Computed values

- C₂₀H₂₀N₂NiO₁₀ in P-1: r²SCAN+rVV10 nearest neighbours (H–O) 0.98 Å, nearest neighbours (N–H) 1.02 Å, nearest neighbours (H–C) 1.08 Å, nearest neighbours (C–O) 1.26 Å, nearest neighbours (C–C) 1.36 Å, nearest neighbours (N–C) 1.36 Å
- Br₇KNa₂Sn₂ in Imm2: r²SCAN+rVV10 nearest neighbours (Sn–Br) 2.81 Å, nearest neighbours (Na–Br) 2.92 Å, nearest neighbours (K–Br) 3.50 Å
- CuMg₁₄Y in Amm2: r²SCAN nearest neighbours (Mg–Cu) 2.79 Å, nearest neighbours (Mg–Mg) 2.95 Å, nearest neighbours (Y–Cu) 3.13 Å
- B₂Ca₃Pt₉Si in P-3m1: r²SCAN nearest neighbours (Pt–B) 2.10 Å, nearest neighbours (Pt–Si) 2.45 Å, nearest neighbours (Ca–Pt) 2.86 Å
- Ag₂GeSr₂ in C2/m: r²SCAN nearest neighbours (Ag–Ge) 2.58 Å, nearest neighbours (Sr–Ag) 3.24 Å
- O₆RhSbSr in P312: r²SCAN nearest neighbours (Rh–O) 1.96 Å, nearest neighbours (Sb–O) 1.99 Å, nearest neighbours (Sr–O) 2.54 Å
- Co₂Ga₂La₃N₃ in I4/mmm: r²SCAN nearest neighbours (Co–N) 1.76 Å, nearest neighbours (Co–Ga) 2.39 Å, nearest neighbours (La–N) 2.46 Å
- Hf₂Pd₃Rh₃ in Pmmm: r²SCAN nearest neighbours (Hf–Rh) 2.75 Å, nearest neighbours (Pd–Pd) 2.77 Å, nearest neighbours (Rh–Pd) 2.77 Å